rev-vdW-DF2 predicts that the reaction CF* → C* + F* on Ir(111) (remark: not checked against measurements) has a reaction energy at infinite separation of the adsorbed species of 0.60 eV.